We ran DFT-PBEsol on the (101̄0) Ba₂CuZn surface (P6₃/mmc, no. 194) (t_film = 11.6 Å) (remark: doubtful: the k-mesh, or the interpolation on it, may be too coarse) and found that its average DOS within approximately ±0.2 eV of the Fermi level is 0.885 states/eV per atom.
We ran DFT-r2SCAN on the (112̄0) La₂PtPd surface (R3̄m, no. 166) (t_film = 6.3 Å) and found that its average DOS within approximately ±0.2 eV of the Fermi level is 0.619 states/eV per atom.
We ran vdW-DF3-opt2 on the (001) δ-Cr surface (t_film = 10.7 Å) and found that its average DOS within approximately ±0.2 eV of the Fermi level is 1.145 states/eV per atom.
When Hf2ZnIn (P4/mmm) is calculated with DFT-r2SCAN, the average DOS within approximately ±0.2 eV of the Fermi level is 0.802 states/eV per atom.